Formula, Space group, System, Theory, Result
cubic Li2NiIn, "F-43m, cubic", constrained to the Li2PdIn lattice, DFT (PBEsol), lowest optical phonon at the zone centre (negative if imaginary) 127.8 cm⁻¹
monoclinic In3GaAlN5, "Cm, monoclinic", -, DFT (PBEsol), calculated band gap 0.38 eV
Nb3CN2, P-3m1, +2.4% biaxial strain in the (0001) plane, PET-MAD-S 1.6 (machine-learned potential), volume 11.3 Å³/atom
AgNiAsCl, R3m, +0.8% biaxial strain in the (0001) plane, DFT (PBE), "density of states within about 0.2 eV of the Fermi level 0.641 states/eV per atom; mean Fermi velocity 3.145 10⁵ m/s; energy relative to the unstrained cell 0.412 meV/atom; mean in-plane stress, positive in tension 0.486 GPa"